{"formula": "Na3As", "sg": "P63/mmc", "case": "C on As's site, in the growth that favours it most", "xc": "r²SCAN with HSE06 band edges", "formation energy (EF = Eg/2) [eV]": 3.47}
{"formula": "(2 0 -1) SrZn2F6 surface", "sg": "C2/m, monoclinic", "case": "terminated by F over Zn, from the bulk band edges", "xc": "HSE06", "ionisation energy [eV]": 9.49}
{"formula": "Nb5N6", "sg": "P63/mcm, hexagonal", "case": "single aluminum impurity atom", "xc": "r²SCAN", "remark": "it replaces Nb; with a chemical potential of -1.92 eV for the replaced atom", "solution enthalpy referenced to the pure solute element [eV]": -2.26}
{"formula": "Al4Sb3As", "sg": "P-43m, cubic", "case": "Sb-on-Al antisite defect (Sb_{Al})", "xc": "r²SCAN+rVV10 with HSE06 band edges", "remark": "further charges may be stable", "emission FWHM at 300 K for hole capture in charge state 0 [eV]": 0.18}